Simulation summary

Within GGA-PBE, the (010) surface of C54 TiSi<sub>2</sub> (Fddd) (d<sub>slab</sub> = 6.2 Å) is found to have a density of states within about 0.2 eV of the Fermi energy of 0.627 states/eV per atom.
The (100) surface of TiO<sub>2</sub>-II (d<sub>slab</sub> = 9.1 Å) was studied in r²SCAN, where its calculated direct band gap equals 2.848 eV. As measured, bulk TiO2 (anatase, I41/amd) has a smallest direct gap of 3.5 eV.
Y<sub>2</sub>Sc<sub>4</sub>AlInN<sub>8</sub> (Fmmm) was studied in WC, where its calculated energy band gap equals 0.51 eV.
Within GGA-PBE, a (010) film of InGaAlAs3 (about 10 Å thick ({100} on the underlying tetragonal axes)) is found to have an ionization potential of 4.95 eV.
Cs<sub>5</sub>Sr<sub>2</sub>BiSb<sub>2</sub> (I4mm) was studied in PET-OMat-S+D3(BJ) (machine-learned potential), where its bulk modulus K equals 16 GPa.
Within AM05, the (110) surface of L10 FePd (d<sub>slab</sub> = 7.7 Å) is found to have a density of states within about 0.2 eV of the Fermi energy of 1.026 states/eV per atom, a spin polarization ratio near the Fermi energy of -71.59 % and a largest local magnetic moment (spin contribution) of 3.191 Bohr magnetons.
A neutral Nb vacancy (3-fold site) in TaNbCN (P3) (36-atom supercell, elemental reference states) was studied in SevenNet-l3i5 (machine-learned potential), where its energy of formation equals 4.29 eV.
Within r²SCAN, Cd<sub>2</sub>Hg<sub>3</sub>ZnSe<sub>3</sub>Te<sub>3</sub> (Cm) is found to have an excess enthalpy over a mechanical mixture of Cm Cd<sub>5</sub>ZnSe<sub>3</sub>Te<sub>3</sub> and Cm Hg<sub>5</sub>ZnSe<sub>3</sub>Te<sub>3</sub> of -1.405 meV per atom.
A Fe substitutional on Mn in SrMnSbF (P4/nmm) (substituted fraction x = 1/8) was studied in PBE+U, where its cell spin magnetic moment equals 1 Bohr magnetons and its largest local magnetic moment (spin contribution) equals 4.518 Bohr magnetons.
A sheet of AsSbBrCl2I3 was studied in PBE0@PBE (remark: doubtful), where its ionization potential equals 7.81 eV.
Within GGA-PBEsol, the (010) surface of ordered Zr<sub>0.5</sub>Hf<sub>0.5</sub>Si (P2<sub>1</sub>/m) (d<sub>slab</sub> = 5.6 Å) is found to have an average distance from each atom to its closest neighbor of 2.527 Å, a height difference between the highest and lowest nuclei in the film of 3.952 Å and a shortest interatomic distance of 2.401 Å.
Within PET-OMat-S (machine-learned potential), Ru6Ga5Al (Pmmm) is found to have a bulk modulus K of 195 GPa.
Within GGA-PBE, the (11-20) surface of ZnSiN<sub>2</sub> (R-3m) (d<sub>slab</sub> = 5.7 Å) is found to have an ionization potential of 5.37 eV.
Si substituting for Al in ScAlO3 (R32) (1 in 8) was studied in GGA-PBEsol, where its a-axis lattice constant equals 5.073 Å, its unit-cell edge length c equals 13.47 Å, its mean dopant-site bond length (CN = 6) equals 1.841 Å and its ΔV/V (per-atom volumes) equals -0.533 %.
Within GGA-PBE, a Zn substitutional on Al (next to 3 Ag and 9 Al) in Ag<sub>2</sub>CuAl<sub>3</sub> (P3m1) (substituted fraction x = 1/12) is found to have an a-axis lattice constant of 2.907 Å, a unit-cell edge length c of 13.08 Å, a mean dopant-site bond length (CN = 12) of 2.847 Å and a ΔV/V (per-atom volumes) of -0.237 %.
ordered Sn<sub>0.5</sub>Si<sub>0.5</sub>O<sub>2</sub> (P2) was studied in SevenNet-0+D3(BJ) (machine-learned potential), where its isotropic shear modulus μ (Hill approximation) equals 13.49 GPa, its aggregate Young's modulus Y (VRH) equals 34.15 GPa, its max. Γ phonon freq. (computed cell) equals 1036 cm⁻¹, its VRH Poisson's ratio equals 0.266, its longitudinal acoustic velocity (polycrystalline average) equals 3.273 km/s and its transverse sound velocity v<sub>t</sub> of the polycrystalline aggregate equals 1.848 km/s.